| crystal | symmetry | theory | conduction-band effective mass [m0] |
|---|---|---|---|
| cubic Al$_{4}$As$_{3}$P | P$\bar{4}$3m | DFT-LDA | 0.30 |
| Zn3SSeTe | Imm2 | TPSS | 0.12 |